At the r²SCAN level, a Ga atom (bonded to 4 O; 3.71 Å from the defect) at an O vacancy holding one H (charge +1; as H on metal; the missing O was bonded to 2 In and 1 Zn; nearest metals In at 2.1 Å, Zn at 2.5 Å, In at 2.6 Å, Zn at 2.9 Å and Zn at 3.7 Å) in low-density a-InGaZnO4 (ρ = 4.75 g/cm³) (remark: such values missed their lab check; a learned potential made the glass) shows a quadrupole coupling C_Q of ⁷¹Ga of -18.3 MHz and a field-gradient asymmetry η of 0.39.

At the rev-vdW-DF2 level, splitting of chemisorbed AlBr3 into adsorbed AlBr2 and a bromine adatom on Al-terminated Al3Ti(110) (remark: this method missed its lab check) shows an activation barrier from the adsorbed reactant of 0.09 eV and an energy of the transition state relative to the gas-phase reactant of -2.10 eV.

According to r2SCAN+rVV10, the etch step (*Ge)(*Si)SiCl2 + Cl(g) → (*Si)SiCl3 + *Ge• (Cl• breaking the Si-Ge back bond, from the Si side; once the site has reacted with 1 Cl2; Ge in place of one of the site's Si neighbours) on Si(100)-(2×1) passivated with one Cl per dimer atom (two per dimer) (lateral cell area of 1.18 nm²) (remark: includes the strain of a crowded layer) has a Si-Cl distance at the transition state (a bond that the reaction forms) of 3.39 Å, a Si-Ge distance at the transition state (a bond that the reaction breaks) of 2.52 Å and a lower bound on the transition state's imaginary frequency of 41 cm-1.

According to B2GP-PLYP-D3(BJ)//ωB97X-D3(BJ), the gas-phase dissociative electron attachment e⁻ + MoPhCl5 → MoCl5 + Ph⁻ (remark: not checked against measurements) has a thermochemical threshold energy at 0 K of 0.12 eV.